Formula  Symmetry  Case  Method  Remark  Result
MgSnSr  Pnma  -  PBE  -  net spin moment 0.00 Bohr magnetons per atom
CuHgRbS₂  I-4m2  -  r2SCAN+rVV10  -  computed VBM–CBM gap 0.70 eV
Dy2PdPt3In2  P-4m2  -  PBE  4f moments left out  net spin moment 0.00 Bohr magnetons per atom
CaLiO₃Tl  Imm2  -  r2SCAN  -  heat of formation -1.90 eV atom⁻¹
CsMnO₄P  Pna2₁  -  HSE06  -  computed direct gap Eg^dir 5.02 eV
K₃N₃O  P4/mbm  compare: mixture  PBE against the same mixture  -  energy above the competing phase assemblage with the Perdew-Burke-Ernzerhof functional 5 meV atom⁻¹
Na2Au2In  R-3m  -  r2SCAN  -  cell volume per atom 20.6 Å³/atom
Cl₆NaVW  P-31c  -  r2SCAN+U+rVV10  -  density 3.60 g cm⁻³; energy above the lowest-energy combination of other phases 34 meV atom⁻¹
TlBi2O4I  P4/mmm  -  r2SCAN+rVV10  -  cell volume per atom 18.3 Å³/atom
NaMn2SbTe  I41md  -  r2SCAN+rVV10  -  largest altermagnetic splitting between spin-up and spin-down bands 0.58 eV; average AM spin splitting 0.224 eV; energy by which the lowest altermagnetic ordering is favored over its best non-AM competitor 1.1 meV per magnetic atom
ordered Sr₀.₅Ca₀.₅F₂  I4₁/amd  -  PBE  -  net spin moment 0.00 Bohr magnetons per atom
HfNbO₇Ta  P1  -  HSE06  -  computed direct gap Eg^dir 3.87 eV
silicon carbide  Cmc2₁  -  PBE  -  net spin moment 0.00 Bohr magnetons per atom
nickel trifluoride  R-3  -  HSE06  -  electronic band gap at the HSE06 level 2.45 eV
BaMg₂O₈P₂  P321  -  r2SCAN  -  density 3.14 g cm⁻³; energy above the lowest-energy combination of other phases 14 meV atom⁻¹; E_coh 5.63 eV atom⁻¹
Fe₇O₁₀  C2/m  -  r2SCAN+U  -  cell volume per atom 11.1 Å³/atom
potassium hexafluoronickelate(IV)  Fm-3m  -  r2SCAN+rVV10  -  net spin moment 0.00 Bohr magnetons per atom
Hf3AuN  R-3c  -  PBE  -  heat of formation -0.91 eV atom⁻¹
Cu₂Po₄SiZn  I-4  -  HSEsol  -  computed VBM–CBM gap 0.18 eV
HfI₃N₃Ti₂  Pmmn  -  r2SCAN+rVV10  -  cell volume per atom 21.9 Å³/atom
Pd₄PrZn₂  I4/mmm  -  r2SCAN  4f moments left out  net spin moment 0.00 Bohr magnetons per atom
CrNa₃O₄  I-42m  double counting: following, kelvin: 600  PBEsol+DMFT at 600 K  -  share of the density of states projected onto magnetic ions at the poorer edge of that gap 0.0 %
TiF4  I-4  -  r2SCAN  -  cell volume per atom 15.3 Å³/atom
ordered ZrMoI₂.₅Cl₄.₅  P1  -  r2SCAN+U  -  net spin moment 0.00 Bohr magnetons per atom